Simulation summary

Within r2SCANh, orthorhombic AlP (Aem2, orthorhombic) is found to have a calculated band gap of 2.90 eV. As measured, AlP (F-43m) has a band gap of 2.45 eV (300 K, indirect).
monoclinic Na$_5$AlSi$_2$O$_8$ (C2, monoclinic) was studied in DFT-r2SCAN, where its volume equals 12.4 Å³ per atom.